Computed values

delafossite CuGaO2 in R-3m by r2SCAN+D3 => highest zone-centre mode frequency (LO/TO splitting included) 765 cm^-1